Computed values

vacancy-ordered double perovskite Cs2I6Te, Nb-on-Te substitution / r2SCAN+rVV10 with HSE06 band edges / emission width at 300 K (electron capture at charge +1): 0.27 eV
AlK2LiP2 (Ibam, no. 72), C-on-P substitution / r2SCAN with HSE06 band edges / emission width at 300 K (electron capture at charge 0): 0.34 eV
BaMg2P2 (P-3m1, no. 164), Ba vacancy defect / r2SCAN+rVV10 with HSE06 band edges / emission width at 300 K (electron capture at charge -1): 0.34 eV
CaO10S3 (P21/c, no. 14), N-on-O substitution, site 4e at 0.18 0.65 0.35 / r2SCAN with HSE06 band edges / emission width at 300 K (electron capture at charge 0): 0.89 eV